Calculated properties

SnGeSe2 in R-3m (+0.5% biaxial strain in the (0001) plane) was studied in HSEsol (remark: doubtful: the step to a band edge, which was taken from another method's bands, may not hold here), where its computed band gap equals 0.00 eV.